- β-BaZn<sub>2</sub>As<sub>2</sub> (No. 139): HSEsol net magnetic moment 0.00 μB per atom